crystal; functional; remark; reaction enthalpy at 298 K [eV]
reaction MoH2Cp2(g) + 20 H2O(g) → Mo(s) + 10 CO2(g) + 26 H2(g); ωB97M-V with measured sublimation enthalpies; this method missed its lab check; 6.81
reaction Ru(PF3)5(g) + 15 H2O(g) → Ru(s) + 15/2 O2(g) + 5 PH3(g) + 15 HF(g); ωB97M-V with measured sublimation enthalpies; this method missed its lab check; 46.75